Simulation summary

PET-OMAD-S (machine-learned potential) gives Sc2Ge2Te5 (P3m1, #156) (P3m1-type order, 14% pairs of dissimilar atoms) (remark: doubtful: it includes the strain energy of another functional's geometry) a ΔE relative to the P-3m1 ordered structure (29% unlike pairs) of 5.223 meV atom⁻¹.
PBEsol gives Hg6SSe5 (P3m1, #156) a mean atomic volume of 28 A^3/atom.
PBEsol gives tin dioxide (SnO2) (P3121, #152) (remark: doubtful) a direction-averaged hole mass mh (harmonic mean) of 4.297 m_0.
PBE+D3(BJ) gives WMoS2Se2 (P-6m2, #187) (remark: doubtful) an ε(0) of 13.
PET-MAD-S 1.6 (machine-learned potential) predicts that CaGa2Sb2 (R-3m, #166) has a bulk modulus of 46 GPa.
PBE predicts that a nanosheet of BiSbTe3 has a theoretical bandgap of 0.8 eV.
PET-MAD-S 1.6 (machine-learned potential) predicts that MgZnSe2 (R3m, #160) (biaxially strained by +1.5% in the (0001) plane, cell otherwise fixed) (remark: without LO-TO splitting) has a highest-frequency Γ mode without LO–TO splitting of 291 cm^-1.
PBEsol predicts that Ga4Al4As7Sb (Pm, #6) (-3% strain along the [001] axis, no transverse cell relaxation) has an average nearest-neighbour interatomic distance of 2.429 Å, a minimum first-shell distance around As of 2.402 Å and a longest As–neighbour distance in the first coordination sphere of 2.462 Å.
LDA predicts that CrFeI4 (Cm, #8) has a magnetic moment per atom of 1.3 Bohr magnetons per atom.
PBEsol predicts that a nanosheet of WSeTe (remark: without LO-TO splitting) has a highest-frequency Γ mode without LO–TO splitting of 284 cm^-1.
PET-OMat-S+D3(BJ) (machine-learned potential) gives PTaBr8 (P2/m) an E_form of -0.8 eV per atom.
PBE predicts that galena (PbS) (Fm-3m) (+2.4% uniaxial strain along [111]) has an E_strained − E_unstrained of 2.581 meV atom⁻¹ and a longitudinal stress in uniaxial tension (+) or compression (−) of 1.328 GPa.
LDA gives willemite-II Si3N4 (I-43d) (+2.25% shear strain between [001] and [110]) a theoretical bandgap of 3.8 eV. Measurements on unstrained Si3N4 (amorphous) find a band gap of 5.0 eV (298 K).
rSCAN gives Fe6CoPdNi2 (P4mm, #99) a magnetic moment per atom of 2.1 Bohr magnetons per atom.
LDA predicts that Cr5Te8 (P-3m1, #164) (under an applied pressure of 2 GPa) has an average DOS within approximately ±0.4 eV of the Fermi level of 0.460 states/eV per atom, a spin polarization near EF of 64.15 % and a highest spin moment of any atom of 3.381 Bohr magnetons.
PBE gives Hf3TiS8 (Pmm2, #25) a direction-averaged hole mass mh (harmonic mean) of 0.415 m_0, a Voigt–Reuss–Hill shear modulus of 10.04 GPa, an E_Hill of 24.71 GPa, a ν_VRH of 0.230 and a longitudinal wave speed cL in a polycrystal of 2.557 km/s.